Calculated properties

crystal & symmetry & theory & density of electronic states g(E) within roughly 0.2 eV on either side of the Fermi level [states/eV per atom] & spin polarization P close to the Fermi level [%] & maximum spin magnetic moment on a single atom [Bohr magnetons] \\
\hline
FeVGe & P$\bar{6}$2m, hexagonal & PBEsol & 0.652 & 32.41 & 1.303 \\